Computed values

r2SCAN meta-GGA gives interstitial P in HfZrO4 (space group P21) (an ordered alloy) (remark: the guest may have taken a host atom's site) a distance from the P atom to its nearest neighbour, Hf (charge -3) of 2.37 Å.